First-principles data

Calculations on an ordered Sn₀.₅Ge₀.₅O₂(001) slab (P2₁/c) (t_film = 5.0 Å) with DFT-PBE yield an electron affinity (EA) of 6.46 eV.
With PBEsol+D3(BJ), we obtain for the (110) face of gallium antimonide (GaSb) (t_film = 13.0 Å) an electron affinity (EA) of 3.93 eV. Experimentally, it has an electron affinity of 4.06 eV (single crystal, (110) face, photoelectric threshold minus gap).